Computed values

Crystal & Space group & System & Theory & Remark & Result \\
\hline
KIBr$_{2}$ & R-3m & neutral potassium vacancy, 28-atom host supercell & r2SCAN+D3(BJ) & doubtful: the moment doesn't fit the electron count, so bands are partly filled on this k-mesh & net spin moment of the cell 0.782 μB; largest spin moment on one atom 0.055 μB \\
FeCo4Ni4 & I4/mmm & (001) surface, 5.2 Å film & DFT-LDA & - & calculated band gap 0.00 eV \\